Computed values

At the vdW-DF-cx level, NiMnP₂S₆ (C2) shows a theoretical band gap of 0.23 eV.